Calculated properties

* the aqueous oxidation of the Si-Si bond of Si(OH)3-SiH3 (a cluster model of silicon) by HOCl, 3 further explicit waters, etchant at 1 mol/L, one-step oxidation: r2SCAN-D4/SMD//B3LYP-D4 (remark: this method missed its lab check) overall free-energy barrier ΔG‡ (25 °C, largest climb from the reactants or any earlier minimum) 58.9 kJ mol⁻¹, log10 of the pseudo-first-order Eyring rate constant per bond in s⁻¹ at 25 °C and 1 mol/L etchant 2.5
* Si-N bond scission by aqueous HF in Si(NH₂)F₂-N(SiH₃)₂ (a model cluster for Si3N4), 3 additional explicit water molecules, 1 M etchant, associative mechanism: PBE0-D3(BJ)/SMD//B3LYP-D4 (remark: this method missed its lab check; ωB97M-V's Si-N barriers are far below those from measured etch rates) overall free-energy barrier ΔG‡ (25 °C, largest climb from the reactants or any earlier minimum) 39.7 kJ mol⁻¹, log10 of the pseudo-first-order Eyring rate constant per bond in s⁻¹ at 25 °C and 1 mol/L etchant 5.8
* HF-mediated Si–O bond scission in the SiO₂ model cluster Si(OSiH₃)₂(OH)-OH in water, 3 added explicit waters, c(etchant) = 1 mol/L, associative path instead of the lowest path located: DLPNO-CCSD(T)/CBS//B3LYP-D4 plus ωB97M-V/SMD solvation (remark: this method missed its lab check) overall free-energy barrier ΔG‡ (25 °C, largest climb from the reactants or any earlier minimum) 74.2 kJ mol⁻¹
* HF-mediated Sn–O bond scission in the SnO₂ model cluster Sn(OH)₃-OSn(OH)₃ in water, alternative path (not the lowest found) with the incoming ligand adding to the metal first, 2 extra explicit waters, 1 M etchant: r2SCAN-D4/SMD//B3LYP-D4 (remark: this method missed its lab check; the metal has fewer neighbors than in many solids, so may react far more easily than its film; the metal may hold too few waters; ωB97M-V's barriers on metals are below measured ones; forms with a further bridge, which can be much lower, were left out) overall free-energy barrier ΔG‡ (25 °C, largest climb from the reactants or any earlier minimum) 46.9 kJ mol⁻¹
* Si–Si bond breaking by HCl attack on Si(SiH₃)₂(OH)-SiH₃ in water (cluster model for Si), 3 extra explicit H2O, [preassociated etchant] = 1 M, direct route, no adduct: LC-ωPBE-D3(BJ)/SMD//B3LYP-D4 (remark: this method missed its lab check) overall free-energy barrier ΔG‡ (25 °C, largest climb from the reactants or any earlier minimum) 131.8 kJ mol⁻¹, log10 k (Eyring, per bond, k in s⁻¹, 25 °C, 1 M preassociated etchant) -10.3
* aqueous Si–C bond cleavage by H2O, assisted by NH₃, in the low-k organosilicate model cluster SiF₃-CH₃, 3 added explicit waters, c(etchant) = 1 mol/L, associative path instead of the lowest path located: DLPNO-CCSD(T)/CBS//B3LYP-D4 plus ωB97M-V/SMD solvation (remark: this method missed its lab check) overall free-energy barrier ΔG‡ (25 °C, largest climb from the reactants or any earlier minimum) 152.2 kJ mol⁻¹
* aqueous cleavage of the Zn-O bond of Zn(OH)(H2O)2-OZn(OH)(H2O)2 (a cluster model of an oxide of In, Ga, Zn or Sn, such as IGZO or ITO) by two HF, via initial addition of the incoming ligand to the metal, 1 M etchant as a preformed complex, 3 added explicit waters: ωB97M-V/C-PCM//B3LYP-D4 (remark: this method missed its lab check; the metal has fewer neighbors than in many solids, so may react far more easily than its film; the metal may hold too few waters; ωB97M-V's barriers on metals are below measured ones; forms with a further bridge, which can be much lower, were left out) ΔG‡ at 25 °C (maximum rise in G from the reactants or any prior on- or off-path minimum) 37.8 kJ mol⁻¹, log10 k (Eyring, per bond, k in s⁻¹, 25 °C, 1 M preassociated etchant) 6.2
* the aqueous cleavage of the Sn-O bond of Sn(OH)3-OGa(OH)2(H2O) (a cluster model of an oxide of In, Ga, Zn or Sn, such as IGZO or ITO) by water, 3 further explicit waters, in pure water, hydrolysis: ωB97M-V/C-PCM//B3LYP-D4 (remark: this method missed its lab check; the metal has fewer neighbors than in many solids, so may react far more easily than its film; the metal may hold too few waters; ωB97M-V's barriers on metals are below measured ones; forms with a further bridge, which can be much lower, were left out) overall free-energy barrier ΔG‡ (25 °C, largest climb from the reactants or any earlier minimum) 43.6 kJ mol⁻¹, common logarithm of the transition-state theory (TST) rate per bond per second in pure water at 25 °C 5.2